Relaxed structures from a DFT study of the gas-phase protolysis SiBr4 + H2O2 → SiBr3OOH + HBr

They can include metastable forms and fragments. Learned potentials proposed many of the starting structures.

A free molecule (3 Br, 1 H, 2 O and 1 Si atoms, singlet), relaxed in ωB97X-D3(BJ):
7
pbc="F F F"
O 0.118 0.371 1.744
H -0.365 1.204 1.868
O 0.813 0.646 0.513
Si 0.075 -0.286 -0.643
Br -2.016 0.311 -0.865
Br 1.202 0.16 -2.449
Br 0.173 -2.406 -0.167
